C12H14N2O10U (P-1) was studied in r2SCAN+rVV10, where its C44 equals 4.5 GPa, its C55 equals 10.1 GPa, its C66 equals 8.1 GPa, its C14 equals -1.4 GPa, its C15 equals 1.6 GPa and its C16 equals 0.6 GPa.
Within r2SCAN+rVV10, orthorhombic strontium cerium sulfide Sr₂CeS₄ (Pbam) is found to have a C44 of 28.2 GPa, a C55 of 30.2 GPa and a C66 of 25.2 GPa.
Within r2SCAN+U, triclinic barium copper vanadium fluoride Ba₂Cu₂VF₁₂ (P1̄) is found to have a C24 of 14.0 GPa, a C25 of -3.6 GPa, a C26 of -14.0 GPa, a C34 of 2.8 GPa, a C35 of 3.6 GPa and a C36 of -3.5 GPa.
orthorhombic calcium yttrium telluride Ca₂YTe₃ (Immm) was studied in r2SCAN+rVV10, where its C11 equals 86.9 GPa, its C12 equals 13.6 GPa, its C13 equals 48.0 GPa, its C22 equals 126 GPa, its C23 equals 13.6 GPa and its C33 equals 87.2 GPa.
rhombohedral sodium holmium selenide NaHoSe₂ (R3̄m) was studied in r2SCAN+rVV10, where its C11 equals 103 GPa, its C12 equals 25.6 GPa, its C13 equals 24.1 GPa, its C33 equals 65.4 GPa, its C44 equals 27.7 GPa and its C14 equals 6.9 GPa.
Within r2SCAN+rVV10, triclinic C₁₉H₂₀INO₃ (P1) is found to have a C24 of -0.5 GPa, a C25 of 3.1 GPa, a C26 of 4.1 GPa, a C34 of 3.4 GPa, a C35 of -3.4 GPa and a C36 of -1.7 GPa.
Within r2SCAN, tetragonal Nb-Rh-Pd-Au compound NbRhPdAu (I4̄m2) is found to have a C11 of 278 GPa, a C12 of 206 GPa, a C13 of 187 GPa, a C33 of 320 GPa, a C44 of 112 GPa and a C66 of 132 GPa.
monoclinic barium chromium hafnium oxide Ba₃CrHf₂O₉ (C2/m) was studied in r2SCAN+U, where its C11 equals 310 GPa, its C12 equals 97.7 GPa, its C13 equals 95.0 GPa, its C22 equals 324 GPa, its C23 equals 101 GPa and its C33 equals 314 GPa.